Computed values

[transition-state theory on r2SCAN+rVV10] a-SiO2 (4.1 OH/nm²), reaction O-H* + RuCp2 → O-Ru(C5H5)* + CpH (RuCp2 = bis(cyclopentadienyl)ruthenium) at a full inhibitor layer of bis(dimethylamino)dimethylsilane (bound by SiMe2(NMe2)2 + H* → SiC4H12N* + C2H7N; 2.1 per nm²), 1.45 nm² cell, gas at 10 Pa (remark: not checked against measurements; an unconfirmed saddle; one patch of a glass that a learned potential made; the separated products may be too high; the slab has a lower form; with estimated vibrations): log10 of net reaction events per site per second at 150 °C, disregarding competing reactions = -22.2, log10 of net reaction events per site per second at 250 °C, disregarding competing reactions = -17.7, log10 of net reaction events per site per second at 350 °C, disregarding competing reactions = -15.0